With MACE-MPA-0+D3(BJ) (machine-learned potential), we obtain for SbAlSe₃ (R3m, rhombohedral) a volume of 23.4 Å³/atom.
Calculations on ZnPbP₂ (I4̄2d, tetragonal) (biaxially strained by +2% in the (001) plane) with DFT-HSE06 yield a volume of 24.4 Å³/atom.
Calculations on MgCd3SeTe3 (Amm2) with PET-OMat-S (machine-learned potential) yield a volume of 34.2 Å³/atom.
With DFT-PBEsol, we obtain for ordered GaP₀.₈Sb₀.₂ (Cm, monoclinic) a volume of 21.6 Å³/atom.
With EAM (force field), we obtain for PtCu (Pmma, orthorhombic) (remark: doubtful: it relaxed to a cell whose proportions differ from the given one's by over 8%) a volume of 12.7 Å³/atom.
Calculations on Li₂AgBiBr₆ (R3, rhombohedral) (biaxially strained by +1% in the (0001) plane) with MACE-MPA-0 (machine-learned potential) yield a volume of 29.4 Å³/atom.
Calculations on TiPtAu (P4/nmm, tetragonal) with HISS yield a volume of 15.9 Å³/atom.
With optB88-vdW, we obtain for CaSnSe₂ (P4/mmm, tetragonal) a volume of 27.4 Å³/atom.
Calculations on MnAl (Pm3̄m, cubic) with DFT (LDA) yield a volume of 12.0 Å³/atom.
With SevenNet-l3i5 (machine-learned potential), we obtain for NbRu3B (Pm-3m) a volume of 13.5 Å³/atom.
With r2SCAN+D4, we obtain for Ga2STe2 (Imm2) (at 4 GPa) a volume of 25.6 Å³/atom.
With GFN1-xTB (tight binding), we obtain for 3R-MoSe₂ (uniaxially strained by +1.5% along [112̄0]) a volume of 20.4 Å³/atom.
With PET-MAD-S 1.6 (machine-learned potential), we obtain for Au₂In₂B (Immm, orthorhombic) a volume of 19.7 Å³/atom.
Calculations on Sc₆SbAs₂Se₃ (C2/m, monoclinic) with DFT-r2SCAN yield a volume of 21.2 Å³/atom.
With MS0, we obtain for ordered NaIn₀.₅Ga₀.₅Te₂ (I4̄, tetragonal) (at 8 gigapascals) a volume of 27.1 Å³/atom.
With DFT (LDA), we obtain for CdAgCu (I4mm, tetragonal) a volume of 15.3 Å³/atom.